Simulation summary

Calculations on Al6PAs3Sb2 in No. 156 (+1.6% biaxial strain in the (10-10) plane) with rSCAN yield a computed band gap of 0.57 eV.

Calculations on In2AlSb2As in P3m1 with PBE0 (remark: doubtful: the run may have ended in a false, metastable or unconverged electronic or spin state) yield a computed band gap of 0.46 eV.

With PBEsol0, we obtain for Al2SeS in No. 187 (-0.8% biaxial strain in the (0001) plane) a computed band gap of 2.69 eV.

With HSE06, we obtain for In2Ga4As5Sb in No. 156 (-1% uniaxial strain along [11-20]) (remark: doubtful: the step to a band edge, which was taken from another method's bands, may not hold here) a computed band gap of 0.00 eV.